{"formula": "monoclinic Al6Ti3ZrHf2", "sg": "C2/m, monoclinic", "xc": "PET-OMat-S (machine-learned potential)", "volume [Å³ per atom]": 17.6}
{"formula": "monoclinic MgSrO4", "sg": "C2, monoclinic", "xc": "r2SCAN meta-GGA", "volume [Å³ per atom]": 12.2}